{"compound": "gas-phase dissociative electron attachment e⁻ + TaCl4(StBu) → TaCl4 + StBu⁻", "method": "B2GP-PLYP-D3(BJ)//ωB97X-D3(BJ)", "remark": "not checked against measurements", "thermochemical reaction threshold ΔE(0 K) [eV]": 1.00}
{"compound": "gas-phase dissociative electron attachment e⁻ + InH2(NEt2) → InH2 + NEt2⁻", "method": "ωB97M-V//ωB97X-D3(BJ)", "remark": "not checked against measurements", "thermochemical reaction threshold ΔE(0 K) [eV]": 1.99}
{"compound": "gas-phase CO⁺ formation via e⁻ + Mo(CO)(PH₃) → Mo(PH₃) + CO⁺ + 2e⁻", "method": "B2GP-PLYP-D3(BJ)//ωB97X-D3(BJ)", "remark": "not checked against measurements; a ground state's spin is unsure; a species has a lower, rearranged form; the neutral has a lower form", "thermochemical reaction threshold ΔE(0 K) [eV]": 15.73}
{"compound": "GaCl(NH₂) + Cl⁻ channel of DEA to gaseous GaCl₂(NH₂)", "method": "B2GP-PLYP-D3(BJ)//ωB97X-D3(BJ)", "remark": "not checked against measurements", "thermochemical reaction threshold ΔE(0 K) [eV]": 0.81}
{"compound": "gas-phase electron-impact dissociative ionization GeF₃(OH) + e⁻ → F⁺ + GeF₂(OH) + 2e⁻", "method": "r2SCAN-D4//ωB97X-D3(BJ)", "remark": "not checked against measurements", "thermochemical reaction threshold ΔE(0 K) [eV]": 22.74}
{"compound": "gas-phase dissociative ionization e⁻ + Si(tBu)F2 → SiF2⁺ + tBu + 2 e⁻", "method": "ωB97M-V//ωB97X-D3(BJ)", "remark": "not checked against measurements", "thermochemical reaction threshold ΔE(0 K) [eV]": 12.02}
{"compound": "dissociative electron capture by Sn(SiH₃) to form Sn + SiH₃⁻ in the gas phase", "method": "CCSD(T)//ωB97X-D3(BJ)", "remark": "not checked against measurements; an atom's spin-orbit lowering may be too small", "thermochemical reaction threshold ΔE(0 K) [eV]": 0.74}
{"compound": "the gas-phase dissociative ionization e⁻ + Hf(SH)3 → Hf(SH)2⁺ + SH + 2 e⁻", "method": "PBE0-D3(BJ)//ωB97X-D3(BJ)", "remark": "not checked against measurements", "thermochemical reaction threshold ΔE(0 K) [eV]": 10.94}
{"compound": "the gas-phase dissociative ionization e⁻ + InF3(PMe3) → InF2(PMe3) + F⁺ + 2 e⁻", "method": "ωB97M-V//ωB97X-D3(BJ)", "remark": "not checked against measurements", "thermochemical reaction threshold ΔE(0 K) [eV]": 22.27}
{"compound": "gas-phase dissociative electron attachment e⁻ + SiMe3(O2CH) → SiMe2(O2CH)⁻ (rearranged) + CH3", "method": "PBE0-D3(BJ)//ωB97X-D3(BJ)", "remark": "not checked against measurements", "thermochemical reaction threshold ΔE(0 K) [eV]": 2.45}
{"compound": "the gas-phase dissociative electron attachment e⁻ + GeF2Cl2 → GeFCl2⁻ + F", "method": "r2SCAN-D4//ωB97X-D3(BJ)", "remark": "not checked against measurements", "thermochemical reaction threshold ΔE(0 K) [eV]": 1.37}
{"compound": "gas-phase ion-pair formation e⁻ + BCl3(NHMe2) → BCl3⁻ + HNMe2⁺ + e⁻", "method": "ωB97M-V//ωB97X-D3(BJ)", "remark": "not checked against measurements", "thermochemical reaction threshold ΔE(0 K) [eV]": 9.15}
{"compound": "gas-phase dissociative electron attachment e⁻ + HfEt(NMe2)3 → Hf(NMe2)3⁻ + C2H5", "method": "B2GP-PLYP-D3(BJ)//ωB97X-D3(BJ)", "remark": "not checked against measurements", "thermochemical reaction threshold ΔE(0 K) [eV]": 3.01}
{"compound": "gas-phase DI channel e⁻ + Si(O)H(OH) → 2e⁻ + SiO(OH)⁺ + H", "method": "ωB97M-V//ωB97X-D3(BJ)", "remark": "not checked against measurements", "thermochemical reaction threshold ΔE(0 K) [eV]": 12.85}
{"compound": "gas-phase dissociative ionization e⁻ + CH2NH2 → CH2=NH + H⁺ + 2 e⁻", "system": "parent molecule: aminomethyl radical", "method": "PBE0-D3(BJ)//ωB97X-D3(BJ)", "remark": "not checked against measurements", "thermochemical reaction threshold ΔE(0 K) [eV]": 15.38}
{"compound": "the gas-phase ion-pair formation e⁻ + MoOCl(OMe) → MoCl(OMe)⁺ + O⁻ + e⁻", "method": "r2SCAN-D4//ωB97X-D3(BJ)", "remark": "not checked against measurements", "thermochemical reaction threshold ΔE(0 K) [eV]": 12.65}